First-principles data

crystal & symmetry & system & functional & result \\
\hline
CaRuSn & - & (100) film, about 9 Å thick (on the ordered crystal's own axes) & HISS & vacuum work function 3.59 eV \\
Hf$_4$MoIr$_3$ & #69 & - & DFT (PBEsol) & electronic density of states near the Fermi level (within about 0.4 eV) 0.433 states/eV per atom \\
La2CuZn4Al3 & P-4m2 & Cd substituting for Al (4-fold site), 16.7% Cd & r²SCAN+rVV10 & electronic density of states near the Fermi level (within about 0.4 eV) 0.478 states/eV per atom \\
rhombohedral LaAlO3 & R-3c & Eu substituting for La, 1 in 8 & DFT (PBEsol) & net spin magnetisation per cell 6 Bohr magnetons; max. atomic spin moment m$_s$ 6.157 Bohr magnetons \\